Calculated properties

HISS+SOC run on W-Pd compound WPd4 [I4/m], (001) surface plane, 3.8 Å thin film finished: DOS near E_F (about ±0.2 eV) = 0.785 states/eV per atom
r2SCAN+rVV10 run on strontium hafnium platinum germanide (Sr2HfPt4Ge3) [C222], substitutional Au impurity at the Pt site (site 1 of 3), 1 out of 12 (remark: doubtful: it includes the strain energy of another functional's geometry) finished: energy of substitution = 0.8 eV
r2SCAN run on palladium phosphide (Pd2P) [P31m], neutral interstitial H, 27 atoms per supercell finished: DOS near E_F (about ±0.4 eV) = 0.438 states/eV per atom
r2SCAN run on Hf-Pd-Au compound HfPd2Au [P4/mmm], neutral Pd-on-Hf antisite, 32 atoms per supercell finished: mean radial shift ⟨Δr⟩ of the defect's first neighbours (negative if inward) = 0.035 angstrom, maximum host-atom displacement = 0.076 angstrom
r2SCAN run on Pd-Cu-Sn compound Pd2Cu2Sn [C2/m] finished: cell parameter a = 8.077 angstrom, unit-cell edge length b = 4.016 angstrom, c-axis lattice parameter = 5.798 angstrom
MACE-MPA-0 (machine-learned potential) run on barium iron bismuth oxide (Ba2FeBiO6) [Fm-3m], (110) surface plane, 11.7 Å thin film (remark: not the ground state) finished: surface energy = 1.2 J m-2
HSE06 run on Li2TlAsS4 [I-42m], substitutional Pb impurity at the Li site, 1 out of 8 finished: calculated widest band gap in the vicinity of the Fermi level = 1.979 eV, calculated energy of the lowest unoccupied state relative to the highest occupied state = 0.000 eV
PBEsol run on KHI2 [I4/mcm] finished: wavenumber of the lowest-lying optical phonon at the Brillouin zone centre (negative if imaginary) = 26.28 cm-1, orientationally averaged electronic relative permittivity ε_r,∞ = 3.689, n_∞ (orientational average) = 1.921, optical birefringence (extraordinary minus ordinary) = -0.311
HSE06 run on NaSO2Br [P21/m], neutral vacancy on the Na sublattice, 30-atom simulation cell, with respect to the elemental phases (remark: doubtful: it includes the strain energy of another functional's geometry) finished: energy of formation = 4.7 eV
WC run on Y-Pt-Au-In compound YPtAuIn [F-43m], neutral Y-on-Pt antisite, 32-atom simulation cell, with respect to the elemental phases (remark: doubtful: it includes the strain energy of another functional's geometry) finished: energy of formation = 1.5 eV
v2-sregTM run on W-Al compound WAl5 [P6322] finished: DOS near E_F (about ±0.4 eV) = 0.183 states/eV per atom
r2SCAN run on Ge2SiN4 [I41/amd], In substituting for Ge, 1 in 8 finished: cell parameter a = 5.756 angstrom, c-axis lattice parameter = 8.153 angstrom, average nearest-neighbor distance at the 6-coordinate dopant site = 2.146 angstrom, relative change in volume per atom = 3.141 %